Ca₄RhSn₈ (Pmm2) by r²SCAN → ωp 3.67 eV, root-mean-square Fermi velocity 5.30 ×10⁵ m/s, ρλ 21.0 ×10⁻¹⁶ Ω m², lowest plasma frequency ωp 2.06 eV, largest principal plasma frequency 4.55 eV, resistivity × MFP along the best axis 13.9 ×10⁻¹⁶ Ω m²